{"compound": "Al₂CaGaPt", "space_group": "I4mm", "method": "r2SCAN", "real part of the dielectric function at 633 nm": -10, "dielectric loss factor ε″ at 633 nm wavelength": 22}
{"compound": "Cu₂OSeSr", "space_group": "Cmcm", "method": "r2SCAN", "main component V_zz of the EFG tensor at Sr [×10²¹ V/m²]": 6.04, "asymmetry parameter of the electric field gradient at Sr": 0.66, "magnitude of e²qQ/h at the Sr site [MHz]": 44.5, "highest Sr NQR frequency [MHz]": 7.15, "main component V_zz of the EFG tensor at Cu [×10²¹ V/m²]": -4.15, "asymmetry parameter of the electric field gradient at Cu": 0.28}
{"compound": "Mn₂Ta", "space_group": "Fd-3m", "method": "r2SCAN", "⟨q_Bader⟩(Ta) [e]": 0.71, "⟨q_Bader⟩(Mn) [e]": -0.36}
{"compound": "Ni₄Pd₄Rh", "space_group": "I4/mmm", "method": "r2SCAN", "volume dependence of the magnetic moment, ∂ln m/∂ln V": 0.34, "B [GPa]": 197}